compound & symmetry & system & theory & remark & result \\
\hline
PF adsorbed on the (100) facet of NiAl with Al as the terminating layer & - & - & rev-vdW-DF2 & some starts fell apart, so it may be short-lived & net Bader charge on the adsorbate -1.69 e; work function change on adsorption (one adsorbate per 1.0 nm²) 0.38 eV; highest harmonic wavenumber of the adsorbate 678 cm-1 \\
TiSi & Pnma & rhenium substituting for silicon & RPBE on r2SCAN geometries & not checked against measurements & solution energy (against bulk Re and bulk Si) 2.30 eV \\